Task: estimate the r2SCAN+SOC result for Ag10InSn (C2/m) (ε_biax = +3% in the (001) plane, all other strains zero).
Answer: computed band gap 0.0 eV

Task: estimate the HSE12s result for SrIr2As2 (I4/mmm).
Answer: computed band gap 0.0 eV

Q: What does r2SCAN+SOC give for LaZnGe (P-6m2)?
A: The computed band gap is 0.0 eV.

Q: What does DD-PBE0 give for KAgPtF6 (P312) (in the RbAgPtF6 lattice)?
A: The computed band gap is 7.2 eV.